DFT results

compound, space group, method, result
Ti₃Zn₂In, P4/mmm, r²SCAN, 3d-projected local density of states at the Fermi level per eV per titanium atom 0.65; 3d-projected local density of states at the Fermi level per eV per zinc atom 0.012; 5s-projected local density of states at the Fermi level per eV per indium atom 0.009; 5p-projected local density of states at the Fermi level per eV per indium atom 0.13
Ba₂NiGa₇, P4̄m2, r²SCAN, 5d-projected local density of states at the Fermi level per eV per barium atom 0.52; 3d-projected local density of states at the Fermi level per eV per nickel atom 0.91; 4s-projected local density of states at the Fermi level per eV per gallium atom 0.048; 4p-projected local density of states at the Fermi level per eV per gallium atom 0.34
MgZrRh, P4/nmm, r²SCAN, 4d-projected local density of states at the Fermi level per eV per zirconium atom 0.74; 4d-projected local density of states at the Fermi level per eV per rhodium atom 0.29
Y₂MnNi₃As₄, P4̄m2, r²SCAN, 4d-projected local density of states at the Fermi level per eV per yttrium atom 0.25; 3d-projected local density of states at the Fermi level per eV per manganese atom 0.46; 3d-projected local density of states at the Fermi level per eV per nickel atom 0.50; 4s-projected local density of states at the Fermi level per eV per arsenic atom 0.040; 4p-projected local density of states at the Fermi level per eV per arsenic atom 0.22